First-principles data

Calculations on antiperovskite Li3OBr with r2SCAN meta-GGA yield a Li-site Vzz of -0.61 ×10²¹ V/m², a Li quadrupolar asymmetry parameter ηQ of 0.00, an absolute value of the nuclear quadrupole coupling constant of lithium of 0.591 MHz, a highest nuclear quadrupole resonance frequency of lithium of 0.296 MHz, an O-site Vzz of 0.00 ×10²¹ V/m² and a Br-site Vzz of 0.00 ×10²¹ V/m².
Calculations on Sc2CoGeSi in C2/m with r2SCAN meta-GGA yield a ρλ figure of merit along the worst transport axis of 51.1 ×10⁻¹⁶ Ω m².
Calculations on Zr3Co2Ga4 in C2/m with r2SCAN meta-GGA yield a maximum integrated spin magnetization within an atomic sphere of 1.42 Bohr magnetons.
With r2SCAN meta-GGA, we obtain for CoPt5Cu4 in P4/mmm a magnitude of the Co spin magnetic moment with spin-orbit coupling of 2.24 Bohr magnetons and a total spin magnetic moment with spin-orbit coupling of 2.86 μB per formula unit.